Computed values

crystal, space group, functional, density [g/cm³], energy above competing phases [meV/atom]
LiCuMoO₄, I4̄, r2SCAN+D4, 4.18, 71